r²SCAN+rVV10 predicts that TaSbO₄ [Pbcn, No. 60] has a magnetic moment per atom of 0.00 μB/atom.
RPBE predicts that a (202̄5)-oriented surface of La₂Pt₃Si [R3̄m, No. 166] (slab: large) has a CO adsorption energy (RPBE) of -1.701 eV.
r2SCAN gives alpha-quartz-type GaAsO₄ an ion-clamped dielectric constant of 2.91, a frequency of the lowest Γ-point optical mode of 44 cm^-1 and a highest Γ-point phonon frequency including LO–TO splitting of 963 cm^-1.
r²SCAN+rVV10 predicts that SmIrIn₂ [Cmcm, No. 63] has a calculated density of 10.79 g/cm³, a ΔE vs. competing phases of -6 meV atom⁻¹ and a DOS(E_F) of 0.58 per eV per atom.
HSE06 predicts that Si₅₃C [F4̄3m, No. 216] has a formation enthalpy of 0.03 eV/atom.
r²SCAN+rVV10 predicts that Cu₃InO₆ [Cmmm, No. 65] has an incompressibility of 196 GPa.
r2SCAN predicts that Ni₆InTe₂ [I4̄m2, No. 119] has a formation enthalpy of -0.05 eV/atom.
r²SCAN+rVV10 predicts that a (021)-oriented surface of CaInI₃ [Cmcm, No. 63] has a surface formation energy of 0.23 J m-2.